{"formula": "Y4CuIn", "sg": "P21/m", "xc": "DFT-PBEsol", "formation enthalpy [eV atom⁻¹]": -0.25}
{"formula": "RbCdInCl6", "sg": "P312", "case": "(11-20) surface, 6.7 Å film", "xc": "r2SCAN+SOC", "remark": "doubtful: it includes the strain energy of another functional's geometry", "surface formation energy [J/m²]": 0.17}
{"formula": "monoclinic sodium manganese orthosilicate", "sg": "Pc, #7", "case": "neutral Mnᵢ defect, 32-site supercell", "xc": "PBEsol+DMFT", "largest long-lived d-shell local moment in the paramagnetic state [μB]": 4.830, "largest instantaneous d-electron local moment [μB]": 4.848}
{"formula": "hexagonal TiMoCN", "sg": "P6₃mc, #186", "case": "neutral V(N) defect, relative to the pure elements, supercell of 32 atoms", "xc": "r2SCAN+D3(BJ)-ATM", "formation enthalpy [eV]": 2.49}
{"formula": "Mg₃Y₃Ir₂Au", "case": "(10-10) slab, film thickness ~13 Å, plane indexed on the ordered lattice", "xc": "HSE12s", "work function [eV]": 2.94}
{"formula": "Ca2Al2O5", "sg": "Ima2", "case": "Co substituting for Al (4-fold site), 1 in 8", "xc": "AM05", "total spin moment ms of the cell [μB]": 4, "maximum local spin moment [μB]": 2.785}
{"formula": "monoclinic thallous carbonate (001) surface", "sg": "C2/m, #12", "case": "film thickness 6.4 Å", "xc": "DFT-r2SCAN", "ionisation energy [eV]": 5.61}
{"formula": "cubic TiW₃ (110) surface", "sg": "Fm-3m, #225", "case": "film thickness 4.4 Å", "xc": "DFT-HSE06", "work function [eV]": 4.73}
{"formula": "Sc2SbBi", "sg": "Pbcm", "case": "(010) surface, 7.2 Å film", "xc": "DFT-PBEsol", "work function [eV]": 4.63}
{"formula": "tetragonal Hf₄CoZn", "sg": "P4/mmm, #123", "xc": "DFT (LDA)", "magnetic moment [μB per atom]": 0.03}
{"formula": "cubic calcium pyroniobate", "sg": "Fd-3m, #227", "case": "Cr(Nb) defect, sublattice concentration 1/8", "xc": "DFT-r2SCAN", "remark": "doubtful", "ΔE_sub [eV]": 4.55}
{"formula": "trigonal Sr₂Ni₃", "sg": "P-3m1, #164", "xc": "DFT-PBEsol", "mean atomic volume [Å^3/atom]": 24.2}
{"formula": "Cr4Al", "sg": "I4/m", "case": "(110) surface, 9.0 Å film", "xc": "rMGGAC", "electronic density of states near the Fermi level (within about 0.2 eV) [states/eV per atom]": 0.618}
{"formula": "monoclinic Hf₂Ti₃VN₆", "sg": "Pm, #6", "case": "neutral vanadium on the Ti site (site 1 of 3), relative to the pure elements, supercell of 24 atoms", "xc": "DFT-r2SCAN", "remark": "doubtful", "formation enthalpy [eV]": 1.35}
{"formula": "rhombohedral Sc₂PTe₂", "sg": "R-3m, #166", "xc": "r2SCAN+D3(BJ)", "formation enthalpy [eV atom⁻¹]": -1.32}
{"formula": "orthorhombic Cd₂Mg₅ZnTe₈", "sg": "Amm2, #38", "xc": "RS-DDH", "calculated band-gap energy [eV]": 2.56}
{"formula": "tetragonal Ga₂SnTe", "sg": "I-42d, #122", "xc": "DFT-HSE06", "calculated minimum vertical band gap [eV]": 0.606}
{"formula": "SrLaAu3", "sg": "Cmcm", "case": "(001) surface, 9.1 Å film", "xc": "r2SCAN+rVV10", "remark": "doubtful: it includes the strain energy of another functional's geometry", "surface formation energy [J/m²]": 1.07}
{"formula": "orthorhombic Hf₃ZrRu₄", "sg": "Pmmm, #47", "case": "neutral Hᵢ defect, relative to the pure elements, supercell of 32 atoms", "xc": "DFT-PBEsol", "formation enthalpy [eV]": 0.18}
{"formula": "Pd2Te2SeS", "sg": "P21", "case": "neutral Pd vacancy (site 1 of 2), 24-atom cell", "xc": "DFT-HSE06", "calculated electronic gap between occupied and empty levels [eV]": 0.037}
{"formula": "orthorhombic MgZn₂S₃ (100) surface", "sg": "Cmc2₁, #36", "case": "film thickness 17.4 Å", "xc": "DFT-HSE06", "calculated minimum vertical band gap [eV]": 3.928}
{"formula": "triclinic Y₂Pt₂Ga₂Sn", "sg": "P1, #1", "xc": "DFT-r2SCAN", "electronic density of states near the Fermi level (within about 0.4 eV) [states/eV per atom]": 0.454, "enthalpy of mixing ΔH_mix from the C2/m end members Y₂Pt₂Ga₃ and Y₂Pt₂Sn₃ [meV per atom]": -0.908}
{"formula": "triclinic Sc₃PTe", "sg": "P-1, #2", "xc": "r2SCAN+D3(BJ)", "electronic density of states near the Fermi level (within about 0.4 eV) [states/eV per atom]": 0.734}
{"formula": "tetragonal Ba₂Pd₄AuGe₃", "sg": "P-4m2, #115", "xc": "DFT-PBEsol", "electronic density of states near the Fermi level (within about 0.4 eV) [states/eV per atom]": 0.545}
{"formula": "monoclinic MgSn₃Zn₂O₆", "sg": "Cm, #8", "xc": "PBEsol+D3", "calculated max. energy gap near EF [eV]": 1.639, "calculated electronic gap between occupied and empty levels [eV]": 1.639}
{"formula": "hexagonal YHBrI", "sg": "P6₃mc, #186", "case": "Se(Br) defect, sublattice concentration 1/8", "xc": "rVV10", "remark": "doubtful: the moment doesn't fit the electron count, so bands are partly filled on this k-mesh", "total spin moment ms of the cell [μB]": 0.780, "maximum local spin moment [μB]": 0.266}
{"formula": "orthorhombic Rb₃Li₃ZnCd₂S₆", "sg": "F222, #22", "xc": "SOGGA11", "remark": "doubtful: it includes the strain energy of another functional's geometry", "enthalpy of mixing ΔH_mix from the I-4m2 end members RbLiCdS₂ and RbLiZnS₂ [meV per atom]": -2.040}
{"formula": "tetragonal Hf₂CrSi₂", "sg": "P4/mbm, #127", "case": "W(Cr) defect, sublattice concentration 1/6", "xc": "DFT (LDA)", "electronic density of states near the Fermi level (within about 0.4 eV) [states/eV per atom]": 0.537}
{"formula": "W2MoGe2Si4", "sg": "I4mm", "case": "neutral Mo vacancy, 36-atom cell, from the pure elements", "xc": "PET-OMAD-S (machine-learned potential)", "formation enthalpy [eV]": 3.56}
{"formula": "Co2ZrSi2", "sg": "I4/mmm", "case": "Ag substituting for Zr, 1 in 5", "xc": "BEEF-vdW", "ΔE_sub [eV]": 3.65}
{"formula": "trigonal Ge₂Si", "sg": "P-3m1, #164", "xc": "DFT-r2SCAN", "cell length a [Å]": 3.953, "lattice parameter c [Å]": 19.34}
{"formula": "orthorhombic Ru₅Pt₃", "sg": "Cmm2, #35", "case": "neutral V(Ru) defect (next to 5 Pt and 7 Ru), 32-site supercell", "xc": "DFT-r2SCAN", "electronic density of states near the Fermi level (within about 0.4 eV) [states/eV per atom]": 1.133}